orthorhombic NbFeIrNi in Pmmm, Pt dopant on a Ni site, sublattice concentration 1/8 | r²SCAN | substitution energy: -0.58 eV
rhombohedral CdBi<sub>2</sub>PbO<sub>6</sub> in R3, F dopant on an O site (site 1 of 2), sublattice concentration 1/24 | PBEsol | substitution energy: -1.08 eV
tetragonal LiAgGa<sub>2</sub>Se<sub>4</sub> in I-4, Te dopant on a Se site, sublattice concentration 1/20 | MACE-MPA-0 (machine-learned potential) | substitution energy: 0.54 eV
cubic Pt<sub>7</sub>Cu in Fm-3m, Sc dopant on a Pt site (next to 12 Pt), sublattice concentration 1/28 | PET-MAD-S 1.6 (machine-learned potential) | substitution energy: -3.90 eV